Calculated properties

According to GGA-PBEsol, a single Hf adatom at an A step (with a square microfacet) of Ag(111) (remark: the same calculation in r2SCAN+rVV10 missed its lab check on barriers; the adatom is metastable, as it's lower once it enters or rearranges the surface) has a hopping barrier on the upper terrace of 0.064 eV, a hopping barrier along the step's foot of 0.440 eV, a barrier for descending the step by a hop, from its upper edge of 0.913 eV, a Ehrlich-Schwoebel barrier by a hop (descent saddle less terrace saddle) of 0.956 eV, a barrier for descending the step by exchange, from its upper edge of 0.001 eV and a Ehrlich-Schwoebel barrier by exchange (descent saddle less terrace saddle) of 0.044 eV.
At the GGA-PBEsol level, a lone Al adatom on stepped Hf(0001) at the B step (triangular microfacet) (remark: the same calculation in r2SCAN+rVV10 missed its lab check on barriers) shows a hopping barrier on the upper terrace of 0.278 eV, a hopping barrier along the step's foot of 0.378 eV, a barrier for descending the step by a hop, from its upper edge of 1.009 eV, a Ehrlich-Schwoebel barrier by a hop (descent saddle less terrace saddle) of 0.796 eV, a barrier for descending the step by exchange, from its upper edge of 0.157 eV and a Ehrlich-Schwoebel barrier by exchange (descent saddle less terrace saddle) of -0.055 eV.
At the RPBE level, a single magnesium adatom at an A-type step, with its square microfacet, on Au(111) (remark: the same calculation in r2SCAN+rVV10 missed its lab check on barriers; the adatom is metastable, as it's lower once it enters or rearranges the surface) shows a hopping barrier on the upper terrace of 0.084 eV, a hopping barrier along the step's foot of 0.423 eV, a barrier for descending the step by a hop, from its upper edge of 0.293 eV, a Ehrlich-Schwoebel barrier by a hop (descent saddle less terrace saddle) of 0.203 eV and a Ehrlich-Schwoebel barrier by exchange (descent saddle less terrace saddle) of -0.092 eV.
At the GGA-PBEsol level, a single zinc adatom at an A-type step, with its square microfacet, on Al(111) (remark: the same calculation in r2SCAN+rVV10 missed its lab check on barriers) shows a hopping barrier on the upper terrace of 0.043 eV, a hopping barrier along the step's foot of 0.336 eV, a barrier for descending the step by a hop, from its upper edge of 0.178 eV, a Ehrlich-Schwoebel barrier by a hop (descent saddle less terrace saddle) of 0.104 eV, a barrier for descending the step by exchange, from its upper edge of 0.007 eV and a Ehrlich-Schwoebel barrier by exchange (descent saddle less terrace saddle) of -0.068 eV.
At the r2SCAN+rVV10 level, a single Co adatom at a close-packed step of Ta(110) (remark: this method missed its lab check on barriers; functionals disagree on its spin; the slab's magnetism may be an artefact) shows a hopping barrier on the upper terrace of 0.478 eV, a hopping barrier along the step's foot of 0.456 eV, a barrier for descending the step by a hop, from its upper edge of 1.223 eV, a Ehrlich-Schwoebel barrier by a hop (descent saddle less terrace saddle) of 0.823 eV, a barrier for descending the step by exchange, from its upper edge of 0.683 eV and a Ehrlich-Schwoebel barrier by exchange (descent saddle less terrace saddle) of 0.283 eV.
At the RPBE level, a single Ir adatom at an Co-substituted B-type step of Ir(111), with every second edge atom replaced by Co (remark: the same calculation in r2SCAN+rVV10 missed its lab check on barriers; the adatom is metastable, as it's lower once it enters or rearranges the surface; the added element's arrangement is assumed) shows a hopping barrier on the upper terrace of 0.361 eV, a hopping barrier along the step's foot of 0.753 eV, a barrier for descending the step by a hop, from its upper edge of 0.580 eV, a Ehrlich-Schwoebel barrier by a hop (descent saddle less terrace saddle) of 0.016 eV, a barrier for descending the step by exchange, from its upper edge of 0.253 eV and a Ehrlich-Schwoebel barrier by exchange (descent saddle less terrace saddle) of -0.311 eV.
At the RPBE level, a single iridium adatom at an A-type step, with its square microfacet, on Os(0001) (remark: the same calculation in r2SCAN+rVV10 missed its lab check on barriers) shows a hopping barrier on the upper terrace of 0.740 eV, a hopping barrier along the step's foot of 1.352 eV, a barrier for descending the step by a hop, from its upper edge of 0.612 eV, a Ehrlich-Schwoebel barrier by a hop (descent saddle less terrace saddle) of -0.454 eV, a barrier for descending the step by exchange, from its upper edge of 1.035 eV and a Ehrlich-Schwoebel barrier by exchange (descent saddle less terrace saddle) of -0.031 eV.
At the GGA-PBEsol level, a single Ru adatom at an A step (with a square microfacet), with Mn in every third site of its edge, of Ru(0001) (remark: the same calculation in r2SCAN+rVV10 missed its lab check on barriers; a lower route may have been missed; the added element's arrangement is assumed) shows a hopping barrier on the upper terrace of 0.746 eV.
According to GGA-PBEsol, a single aluminum adatom at an A-type step, with its square microfacet, on Pd(111) (remark: the same calculation in r2SCAN+rVV10 missed its lab check on barriers; the adatom is metastable, as it's lower once it enters or rearranges the surface) has a hopping barrier on the upper terrace of 0.163 eV, a hopping barrier along the step's foot of 0.608 eV, a barrier for descending the step by a hop, from its upper edge of 0.625 eV, a Ehrlich-Schwoebel barrier by a hop (descent saddle less terrace saddle) of 0.549 eV, a barrier for descending the step by exchange, from its upper edge of 0.127 eV and a Ehrlich-Schwoebel barrier by exchange (descent saddle less terrace saddle) of 0.051 eV.
According to r2SCAN+rVV10, a lone Ru adatom on stepped Re(0001) at the B step (triangular microfacet) (remark: this method missed its lab check on barriers) has a hopping barrier on the upper terrace of 0.474 eV, a hopping barrier along the step's foot of 0.471 eV, a barrier for descending the step by a hop, from its upper edge of 0.727 eV, a Ehrlich-Schwoebel barrier by a hop (descent saddle less terrace saddle) of 0.320 eV, a barrier for descending the step by exchange, from its upper edge of 0.691 eV and a Ehrlich-Schwoebel barrier by exchange (descent saddle less terrace saddle) of 0.284 eV.
According to RPBE, a single Au adatom at a B step (with a triangular microfacet) of Rh(111) (remark: the same calculation in r2SCAN+rVV10 missed its lab check on barriers) has a hopping barrier on the upper terrace of 0.113 eV, a hopping barrier along the step's foot of 0.426 eV, a barrier for descending the step by a hop, from its upper edge of 0.311 eV, a Ehrlich-Schwoebel barrier by a hop (descent saddle less terrace saddle) of 0.147 eV, a barrier for descending the step by exchange, from its upper edge of 0.781 eV and a Ehrlich-Schwoebel barrier by exchange (descent saddle less terrace saddle) of 0.618 eV.
At the r2SCAN+rVV10 level, a lone Mo adatom on stepped Zr(0001) at the B step (triangular microfacet) (remark: this method missed its lab check on barriers; the adatom is metastable, as it's lower once it enters or rearranges the surface; it may sink or react before it hops; the slab's magnetism may be an artefact) shows a hopping barrier on the upper terrace of 0.265 eV and a hopping barrier along the step's foot of 0.226 eV.